First-principles data

Si(110) surface with its remaining dangling bonds terminated by H, reaction PH3(g) → PH2* + H* (dissociative adsorption) at two bonded surface atoms (bare Si and bare Si), 1.25 nm² cell; transition-state theory on HSE06-D3(BJ)//r²SCAN+rVV10 with a ωB97M-V cluster correction (remark: r2SCAN+rVV10 missed its lab check on barriers); log10 of the rate constant of crossing the barrier in s⁻¹ (from the adsorbed state, 800 °C): 9.1; log10 of the rate constant of crossing the barrier in s⁻¹ (from the adsorbed state, 1000 °C): 9.7
amorphous Ga$_2$O$_3$ network, reaction Ga-O + H2O → Ga-OH + H-O of one molecule with one Ga-O bond, at one 1.84 Å bond picked as typical, with the attacked Ga bonded to 5 O, and the leaving O to 3 Ga at angles of 99° and 129° to the bond, in the product; r²SCAN+rVV10 (remark: a learned potential made the glass; other bonds change too; the attacked bond doesn't fully break); Bader charge of the attacked Ga: 1.98 e; Bader charge of the leaving O: -1.29 e; Bader charge of the molecule's O: -1.30 e; Bader charge of the transferred H: 0.62 e
kingstonite (Rh$_3$S$_4$), r2SCAN structure, axes c < a < b; HSE06 + Boltzmann transport with a constant mean free path (remark: not checked against measurements); transverse orbital magnetoresistance Δρ/ρ (averaged over three axes, with field times mean free path at 100 T nm): 0.53 %; transverse orbital magnetoresistance Δρ/ρ (averaged over three axes, with field times mean free path at 1000 T nm): 23 %; longitudinal orbital magnetoresistance Δρ/ρ (averaged over three axes, with field times mean free path at 100 T nm): 0.33 %; longitudinal orbital magnetoresistance Δρ/ρ (averaged over three axes, with field times mean free path at 1000 T nm): 16 %
aqueous cleavage of the Si-O bond of Si(OH)-O at a corner of the cube Si8O12, whose other corners bear H (a cluster model of SiO2) by OH⁻, 3 further explicit waters, etchant at 1 mol/L, associative path; PBE0-D3(BJ)/SMD//B3LYP-D4 (remark: this method missed its lab check); Gibbs energy of the reactant complex relative to the separated reactants (25 °C): -20.1 kJ/mol; Gibbs energy of the first transition state relative to the separated reactants (Si-O forms and H transfer, 25 °C): 52.9 kJ/mol; Gibbs energy of the intermediate relative to the separated reactants (adduct, 25 °C): 13.8 kJ/mol; Gibbs energy of the second transition state relative to the separated reactants (Si-O breaks, 25 °C): 36.6 kJ/mol; Gibbs energy of the product complex relative to the separated reactants (25 °C): -26.2 kJ/mol
decomposition of adsorbed Al(CH$_3$CH(CH$_2$)CH$_3$)Br$_2$ to adsorbed Al(CH$_3$CH(CH$_2$)CH$_3$)Br and an adsorbed bromine atom on the aluminum-terminated (110) surface of γ-TiAl; RPBE//rev-vdW-DF2 (remark: this method puts whole depositions too far uphill); reaction energy (each species adsorbed separately): 0.01 eV
OH/H$_2$O-terminated GaN(0001), with OH on 3/4 and H$_2$O on 1/4 of the topmost Ga atoms, aniline adsorbed, 1.05 nm² cell; optB88-vdW//r²SCAN+rVV10 (remark: not checked against measurements; the polar slab has an unscreened field; the slab has a lower form); molecular adsorption energy (negative if bound): -0.83 eV
AsCdPd$_5$ (P4/mmm, tetragonal), r2SCAN structure; LAK + Boltzmann transport with a constant mean free path (remark: not checked against measurements); transverse orbital magnetoresistance Δρ/ρ (averaged over three axes, with field times mean free path at 100 T nm): 1.4 %; transverse orbital magnetoresistance Δρ/ρ (averaged over three axes, with field times mean free path at 1000 T nm): 39 %; longitudinal orbital magnetoresistance Δρ/ρ (averaged over three axes, with field times mean free path at 100 T nm): 0.51 %; longitudinal orbital magnetoresistance Δρ/ρ (averaged over three axes, with field times mean free path at 1000 T nm): 11 %
the aqueous cleavage of the Si-H bond of SiH(GeH3)F-H (a cluster model of SiGe) by OH⁻, 3 further explicit waters, etchant at 1 mol/L, associative path; PBE0-D3(BJ)/SMD//B3LYP-D4 (remark: this method missed its lab check; the change with temperature is unreliable; rough, as its top isn't a saddle); log10 of the Eyring rate per bond in s⁻¹ (80 °C, 1 mol/L of etchant): 6.0
gas-phase ion-pair formation e⁻ + HfF2(NMe2) → HfF2⁺ + NMe2⁻ + e⁻; r²SCAN-D4//ωB97X-D3(BJ) (remark: not checked against measurements); thermochemical threshold energy at 0 K: 11.12 eV
gas-phase dissociation SH(OEt)⁺ → SH + OEt⁺ (rearranged); ωB97M-V//ωB97X-D3(BJ) (remark: not checked against measurements); dissociation energy at 0 K: 0.16 eV
I-atom loss on electron ionization of gaseous NOI (products: NO⁺ + I + 2 e⁻); CCSD(T)//ωB97X-D3(BJ) (remark: not checked against measurements); thermochemical threshold energy at 0 K: 9.81 eV
Nb (Im-3m), in tension along [110], other stresses relaxed; r²SCAN (remark: not checked against measurements; the structure may change to another form before the highest stress; in r2SCAN an instability sets in before the peak); engineering tensile strain at the peak stress: 37.5 %
vacuum-separated HfO$_2$ (100) slab containing 8 cation planes and constructed from the tetragonal structure (space group P42/nmc), indexed on a 3.6 × 3.6 × 5.2 Å cell, with 5 H2O taken up on each face per 37 Å² cell; r²SCAN on r²SCAN+rVV10 geometries (remark: the same calculation in r2SCAN+rVV10 missed its lab check; it may have no barrier to the lower form; rough, as the bare film leaves this phase; only metastable); energy change from the bare film (per H2O taken up, negative if favorable): -0.993 eV
inward transport of atomic oxygen at the Al$_3$Ti (110) facet terminated by aluminum, the most weakly bound atom of an adsorbed layer of 10.0 O atoms/nm² (7 per cell), with the others left on the surface, from its most stable site up to 2.15 Å deep to that 2.15 to 5 Å deep; rev-vdW-DF2 (remark: not checked against measurements; the layer reconstructs the surface, and other reconstructions may be lower; metastable, as a structure with another adatom moved lies lower); overall barrier (without zero-point energy): 1.42 eV
gas-phase reaction Sn(NH2)2(NMe2)2 → Sn(NH2)(NMe2)2 + NH2; PBE0-D3(BJ); Sn-N distance to the leaving ligand in the reactant: 2.028 Å; total Wiberg-Mayer bond order to the leaving ligand: 0.82; relaxed force constant of the bond that breaks: 258 N/m; Bader charge on the leaving ligand in the reactant: -0.54 e; electronic dissociation energy to unrelaxed fragments: 323 kJ/mol
OH-terminated amorphous Al$_2$O$_3$ (7.2 OH nm⁻²), reaction O-H* + WCl5 → O-WCl4* + HCl at a full inhibitor layer of bis(dimethylamino)dimethylsilane (bound by SiMe2(NMe2)2 + H* → SiC4H12N* + C2H7N; 1.8 per nm²), less one molecule per cell,, 1.11 nm² cell; optB88-vdW//r²SCAN+rVV10 (remark: not checked against measurements; one patch of a glass that a learned potential made; the slab has a lower form); transition-state energy (relative to the separated reactants): -1.31 eV; activation barrier (from the adsorbed state): 0.61 eV; shift of the transition-state energy by the inhibitor (inhibited less uninhibited surface, each at its best site): 0.09 eV; reaction energy (from the separated reactants to the adsorbed products): -2.12 eV; reaction energy (from the separated reactants to the separated products): -1.63 eV
gas-phase reaction Bi(NHtBu)3 → Bi(NH2)(NHtBu)2 + Me2C=CH2; transition-state theory on r²SCAN-D4//PBE0-D3(BJ) (remark: not checked against measurements); log10 of the high-pressure rate constant in s⁻¹ (200 °C): -13.2; log10 of the high-pressure rate constant in s⁻¹ (300 °C): -8.5; log10 of the high-pressure rate constant in s⁻¹ (400 °C): -5.1
bare (111) face of copper, inhibitor layer of thiophene (bound by thiophene → C4H3S* + ½ H2), 1.48 nm² cell; RPBE//r²SCAN+rVV10 (remark: r2SCAN+rVV10 missed its lab check on layers' densities and losses; the full layer is unfavourable at 200 °C and 100 Pa); reaction energy per added molecule (from 4 to 4.7 per nm²): 1.77 eV; reaction energy per added molecule (from 4.7 to 5.4 per nm²): 3.35 eV
P42/mnm phase of SnO$_2$ containing 1.1×10²¹ antimony atoms per cm³ in place of 4.17% of its tin atoms, periodic array of neutral dopants, at the undoped r2SCAN lattice, no spin-orbit coupling; LAK on r²SCAN geometries (remark: the same calculation in HSE06 missed its lab check); calculated change in the band gap on doping (between the host-like band edges): -0.135 eV
N-transfer step from adsorbed CH$_3$N to the Ru(0001) surface, CH$_3$N* → CH$_3$* + N*; rev-vdW-DF2 (remark: this method missed its lab check); activation barrier from the adsorbed reactant: 1.47 eV
gas-phase dissociative electron attachment e⁻ + InH2(iPr) → InH(iPr) + H⁻; r²SCAN-D4//ωB97X-D3(BJ) (remark: not checked against measurements); thermochemical threshold energy at 0 K: 2.14 eV
gas-phase dissociative electron attachment e⁻ + GeH3(SMe) → GeH2(SMe) + H⁻; r²SCAN-D4//ωB97X-D3(BJ) (remark: not checked against measurements); thermochemical threshold energy at 0 K: 2.59 eV
C$_6$H$_6$/Rh(211); optB88-vdW//rev-vdW-DF2 (remark: the same calculation in rev-vdW-DF2 missed its lab check); adsorption energy (negative if bound): -2.40 eV; formation energy (against CH4(g) and H2(g)): 3.87 eV
aqueous cleavage of the B-O bond of [B(OH)F2-OSiH3]⁻ (a cluster model of borosilicate glass) by F⁻, 3 further explicit waters, etchant at 1 mol/L, dissociative path; PBE0-D3(BJ)/SMD//B3LYP-D4 (remark: this method missed its lab check; the change with temperature is unreliable; continuum solvation is poor at so high a charge); log10 of the Eyring rate per bond in s⁻¹ (80 °C, 1 mol/L of etchant): -6.6